First-principles data

[transition-state theory on ωB97M-V//r²SCAN+rVV10] amorphous HfO2 with 6.7 OH per 100 Å² of surface, reaction O-H* + Y(MeCp)3 → O-Y(MeCp)2* + MeCpH (Y(MeCp)3 = tris(methylcyclopentadienyl)yttrium) at a full inhibitor layer of (dimethylamino)trimethylsilane (bound by SiMe3(NMe2) + H* → SiC3H9* + C2H7N; 2.5 per nm²), less one molecule per cell,, 1.19 nm² periodic slab, gas held at 10 Pa (remark: not checked against measurements; one patch of a glass that a learned potential made; with estimated vibrations): log10 of the net rate per site in s⁻¹ at 150 °C, ignoring competing reactions = -6.9, log10 of the net rate per site in s⁻¹ at 250 °C, ignoring competing reactions = -6.0, log10 of the net rate per site in s⁻¹ at 350 °C, ignoring competing reactions = -5.6